clean W(110) vs. a-Si3N4, σ(NH2) = 4.3 nm⁻², σ(NH) = 4.3 nm⁻², initial uptake of bis(cyclopentadienyl)dimethylhafnium after the inhibitor acetylacetone (enol) (100 Pa; a full layer wherever it stays), precursor at 10 Pa / transition-state theory on rev-vdW-DF2//r²SCAN+rVV10 (no better than guessing on published processes) (remark: this method missed its lab check on sticking probabilities; first steps on ideal surfaces, not a film's selectivity; one patch of a glass that a learned potential made; the slab has a lower form; this approach missed its lab check on selectivity; uptake on W(110) is rough) / log10 of the uptake rate on W(110) over that on Si3N4 (150 °C) -18.4 / log10 of the uptake rate on W(110) over that on Si3N4 (250 °C) -15.0 / log10 of the uptake rate on W(110) over that on Si3N4 (350 °C) -12.9